## Ga₃In₂P₅ (No. 160), external pressure of 4 GPa
GFN1-xTB (tight binding) results
min. optical phonon freq. at Γ (imag. as negative): 30.48 cm-1

## Li₈Te₃O (No. 221)
RPBE results
min. optical phonon freq. at Γ (imag. as negative): -154.8 cm-1

## B11 TiAg (P4/nmm), +1.5% uniaxial strain along [100], other dimensions held
EAM (force field) results
min. optical phonon freq. at Γ (imag. as negative): 80.56 cm-1

## HZO (HfZrO₄) (No. 115)
r2SCAN meta-GGA results
min. optical phonon freq. at Γ (imag. as negative): 77.23 cm-1
average high-frequency dielectric constant: 4.902